Calculated properties

N-site Sb in beta-Si3N4 [P6_3/m] (charge 0, on the N site with 3 Si at 1.73 to 1.74 Å, atom: Si with 3 N at 1.73 to 1.76 Å and 1 Sb at 2.38 Å, 1.9 Å from the defect) was studied in r2SCAN ΔSCF (remark: such values missed their lab check; the frozen core may make Si's shifts 10 to 20% too large), where its Si 2p core-level shift relative to the perfect crystal equals -0.96 eV, its initial-state component of the silicon 2p XPS chemical shift, referenced to the defect-free host equals -0.45 eV and its screening contribution to the Si 2p binding-energy shift with respect to the pristine crystal equals -0.51 eV.
the reaction MoNBr2* → MoNBr* + Br* on Mo/N-terminated β-Mo2N(001) was studied in r2SCAN+rVV10//rev-vdW-DF2 (remark: the same calculation in rev-vdW-DF2 missed its lab check; the saddle has no imaginary mode on a rigid slab; an earlier saddle may be higher), where its activation energy from the adsorbed reactant equals 0.15 eV.
layered hexagonal AlN doped with 33.3 cat% Sc, held flat (ε_xx = ε_yy = -1% referred to the wurtzite phase's (0001) plane, one SQS realization, Al32Sc16N48) was studied in DFT-r2SCAN (remark: not checked against measurements), where its lattice parameter a equals 3.231 Å and its unit-cell edge c equals 4.552 Å.
Interstitial C next to interstitial O in diamond cubic Si [Fd-3m] (net spin 1 μB at charge +1 and 0 μB at charge 0) was studied in DFT-r2SCAN, where its configuration coordinate displacement ΔQ for the +1/0 transition equals 0.72 amu^½ Å and its ΔR_max between charge states +1 and 0 equals 0.05 Å.
Within RPBE//rev-vdW-DF2, the reaction SiH3Cl(a) → SiH2Cl(a) + H(a) on PtSi(011), Si termination, b < a < c axis convention is found to have a transition-state energy relative to the gas-phase reactant of 0.56 eV.
Within HSE06 on r2SCAN+rVV10 geometries, a parallel bilayer of MoSe2 in AbA BcB stacking (under a vertical pressure of 4 GPa, sites lettered from the bottom, anions in capitals) (remark: not checked against measurements) is found to have a theoretical energy band gap of 1.35 eV.
a single adatom of Cu on Ta(110) with one quarter of its top-layer sites taken by Al was studied in DFT-PBEsol (remark: the same calculation in r2SCAN+rVV10 missed its lab check on metal adatoms; the added element's arrangement is assumed), where its adatom binding energy relative to the free atom (negative = bound) equals -3.893 eV.
Within scalar-relativistic LDA, an isolated system of one neutral molybdenum atom and one neutral mercury atom (lowest electronic state found, relative to the separated-atom limit) (remark: not checked against measurements) is found to have an energy relative to the separated atoms at R = 0.9 Å of 435.0 eV, an energy relative to the separated atoms at R = 1 Å of 269.6 eV, an energy relative to the separated atoms at R = 1.1 Å of 171.2 eV, an energy relative to the separated atoms at R = 1.2 Å of 111.0 eV, an energy relative to the separated atoms at R = 1.3 Å of 73.34 eV and an energy relative to the separated atoms at R = 1.4 Å of 49.07 eV.